Calculated properties

compound; space group; case; theory; lowest optical phonon at the zone centre (negative if imaginary) [cm⁻¹]
Sc4Al3N7; R3m, #160; -; PBEsol; 98.63
BaLa2Ag3; P4/mmm, #123; -; PET-OMat-S (machine-learned potential); 31.94
fluorite-type AuAl2; -; (111) biaxial strain, ε = -1.5%; PET-OMat-S (machine-learned potential); 212.4
CuAlCOCl4; P-1, #2; +1% [100] uniaxial strain; r²SCAN+D3(BJ); 30.24
SiGe; P3m1, #156; under an applied pressure of 6 GPa; Tersoff (force field); 71.90
Sn2SSeTe2; C2, #5; -; PBEsol; 53.80
TaVIr6Al4; I4/mmm, #139; +2.4% [001] uniaxial strain; SevenNet-0 (machine-learned potential); 41.95
Ti2Bi; I4/mmm, #139; (100) biaxial strain, ε = +3%; LDA; 60.83
Ti3Ir2NiAl3; P-62m; +3% biaxial strain in the (0001) plane; PBEsol; 85.71
SrMg2InSn; I4mm, #107; [110], [001] shear strain component = +5.4%; r2SCAN; 72.84
ZnN6; P21/c, #14; (100) biaxial strain, ε = +1.5%; r²SCAN+D3(BJ); 30.95
NbMoSi2C4; P3m1, #156; under an applied pressure of 4 GPa; PBEsol; 67.50
FrOsF6; R-3m, #166; -; r2SCAN; -36.52
TiAuIn2; P4/mmm, #123; under uniaxial strain of -3.6% in the [001] direction, other dimensions fixed; HSE12s+SOC; 64.67
Sr2N2Cl; C2/c, #15; -; HISS; 89.73
Ag3SO4F; P-43m, #215; -; HSE06; 42.63